Simulation summary

| Crystal | Symmetry | Case | Functional | Remark | Result |
|---|---|---|---|---|---|
| tantalum(III) nitride (TaN) | P6̄2m, hexagonal | Be-for-Ta substitution (Be_Ta), most favorable crystallographically distinct site | r2SCAN meta-GGA | not checked against measurements; may not be converged with the cell's size | dissolution energy of Be with elemental bulk Be and Ta as reference states 2.15 eV |
| cobalt disilicide (CoSi₂) | Fm3̄m, cubic | B bound to the Co vacancy, relative to the defect-free crystal, B adjacent to 8 Si, B₂H₆ as B source and H₂ as by-product, pure Co as reservoir for the removed Co | RPBE on rescaled r²SCAN geometries | not checked against measurements | heat of solution without zero-point correction 1.68 eV; ΔE_sol (with r2SCAN ZPE correction) 1.32 eV |
| NiSi2 | Fm-3m | Na on Si's site | optB86b-vdW on r²SCAN geometries | not checked against measurements | dissolution energy of Na with elemental bulk Na and Si as reference states 1.03 eV |
| ruthenium monoaluminide (RuAl) | Pm3̄m, cubic | Cr-for-Al substitution (Cr_Al), chemical potentials bounded by the elemental phases or spontaneous vacancy formation, competing compounds not considered | r2SCAN meta-GGA | not checked against measurements | solution energy of Cr under Ru-rich conditions, relative to bulk Cr -0.07 eV; solution energy of Cr under Al-rich conditions, relative to bulk Cr 1.36 eV |